Calculations on PbSe (I4/mmm) with r2SCAN shifted to the HSE06 gap + SOC yield a refractive index at long wavelengths of 3.90, an electronic permittivity of 15.2, a refractive index at 589 nm of 4.83, a birefringence at long wavelengths of 0.931, a birefringence at 589 nm of 1.584 and an onset of direct absorption at 1 per μm of 1.16 eV. Experimentally, PbSe (Fm-3m) has a refractive index of 4.59 (298 K, wavelengths above 3 um). Experimentally, PbSe (cubic) has an electronic permittivity of 22.9 (high-frequency limit).
With r2SCAN meta-GGA, we obtain for Au2Ba3Cu (Pnma) a resistivity times mean free path along worst axis of 54.5 ×10⁻¹⁶ Ω m².
With r2SCAN meta-GGA, we obtain for CdGdO7SbTi (Imma) a field gradient Vzz (Gd) of -25.1 ×10²¹ V/m², a field gradient's asymmetry (Gd) of 0.40, a quadrupole coupling size (Gd) of 771 MHz, a highest NQR line (Gd) of 395 MHz, a field gradient Vzz (Cd) of -16.5 ×10²¹ V/m² and a field gradient's asymmetry (Cd) of 0.34.
Calculations on CrRuRhSi (F-43m) with r2SCAN meta-GGA yield a colour CIELAB (L*) of 78, a colour CIELAB (a*) of 0.00, a colour CIELAB (b*) of 2 and a colour CIELAB (C*) of 2.
Calculations on GaMgSrZn2 (I4mm) with r2SCAN meta-GGA yield a quadrupole coupling size (Mg) of 1.47 MHz, a highest NQR line (Mg) of 0.442 MHz, a field gradient Vzz (Zn) of 3.32 ×10²¹ V/m², a field gradient's asymmetry (Zn) of 0.30, a quadrupole coupling size (Zn) of 9.78 MHz and a highest NQR line (Zn) of 2.88 MHz.
With r2SCAN meta-GGA, we obtain for Al2Mn (C2/c) a states at the Fermi level per eV per atom of its element (Mn 3d) of 0.50 and a states at the Fermi level per eV per atom of its element (Al 3p) of 0.18.
With r2SCAN+rVV10, we obtain for Li2MgCdBi2 (P-4m2) a volume of 26 Å³/atom.
With r2SCAN meta-GGA, we obtain for Ga2O9Y4 (Pbcn) an electron mass (along c) of 0.40 m_e, an electron mass (along b) of 0.41 m_e and an electron mass (along a) of 0.43 m_e.
Calculations on O12PbTl4U3 (Im-3m) with r2SCAN meta-GGA yield a calculated band gap of 1.8 eV.
Calculations on Al5HO8 (P6_3mc) with r2SCAN shifted to the HSE06 gap yield an onset of direct absorption at 1 per μm of 7.29 eV, a calculated onset above band gap of 0.34 eV, an onset of direct absorption at 10 per μm of 8.30 eV, a direct absorption at 589 nm of 0.00 per μm and an efficiency of an ideal solar cell 0.5 μm thick by direct absorption of 0.0 %.
Calculations on Au4BiPd4 (I4/mmm) with r2SCAN meta-GGA yield a mean Bader basin volume (Pd) of 16.1 Å³, a mean Bader basin volume (Au) of 17.9 Å³ and a mean Bader basin volume (Bi) of 18.4 Å³.
With r2SCAN meta-GGA, we obtain for the Mössbauer signal from 99Ru nuclei in IrRu4Zr5 (P4/mmm) a mean isomer shift against Ru metal of -0.06 mm/s.
With HSE06 hybrid DFT, we obtain for NbRb2S4Tl (I-4) a calculated band gap of 2.3 eV.
Calculations on NiPt2Cu (R-3m) with r2SCAN meta-GGA yield a formation energy of -0.1 eV/atom.
With r2SCAN shifted to the HSE06 gap, we obtain for Hg2PO3F (Ibam) a refractive index at 589 nm (along a) of 1.83, a refractive index at 589 nm (along b) of 2.22 and a refractive index at 589 nm (along c) of 1.87.
With r2SCAN meta-GGA, we obtain for Ag4Te3S8 (R-3m) a sunlight absorbed by an opaque piece of 59 %, a daylight through a 10 nm film of 28 %, a width of hyperbolic range of 0.00 eV and a mean interband ε2 from 800 to 2500 nm of 4.7.
Calculations on Bi3In12Sb (P4/mmm) with r2SCAN+rVV10 yield an electrons per atom (filled shells, In 5s) of 1.4, a band centre from the Fermi level (filled shells, In 5s) of -4.36 eV, an electrons per atom (filled shells, In 5p) of 1.6, an electrons per atom (filled shells, Bi 6s) of 1.8, a band centre from the Fermi level (filled shells, Bi 6s) of -10.60 eV and an electrons per atom (filled shells, Bi 6p) of 3.0.
With r2SCAN+U+rVV10 shifted to the HSE06 gap, we obtain for NH4FeCl4 (I41/a) a refractive index at long wavelengths of 1.73, an electronic permittivity of 3.00, a refractive index at 589 nm of 1.79, a birefringence at long wavelengths of 0.003, a birefringence at 589 nm of 0.002 and a Abbe number of 16.
Calculations on AgI6NaSn2 (R3) with r2SCAN+rVV10 yield an energy above hull of 35 meV/atom, a cohesive energy of 2.62 eV/atom, a density of 4.99 g/cm³ and a formation energy with spin-orbit coupling of -0.608 eV/atom.
With r2SCAN meta-GGA, we obtain for Ba2IrKO4 (I4/mmm) a magnetic moment of 0.0 μB/atom.
With r2SCAN+rVV10, we obtain for Na2CaCuBr5 (Cmc21) a calculated least direct gap of 2.52 eV.
Calculations on MnO7P2V (C2) with HSE06 hybrid DFT yield a calculated band gap of 3.5 eV.
With r2SCAN meta-GGA, we obtain for BaN3Ni (C2/m) a mean Bader charge (Ba) of 1.47 e, a mean Bader charge (Ni) of 0.62 e and a mean Bader charge (N) of -0.70 e.
With GW (G0W0 from HSE06), we obtain for orthorhombic PdS2 (Pbca) a calculated least direct gap of 1.93 eV, a quasiparticle weight at valence top of 0.76 and a quasiparticle weight at conduction bottom of 0.77.